We ran r2SCAN+rVV10 on hexagonal BN(0001)/cubic NbRuSb(110) and found that its ideal work of separation (W_sep) is 0.53 J m-2, its shortest nearest-neighbor distance across the interface is 2.39 Å and its interfacial dipole is -0.71 eV.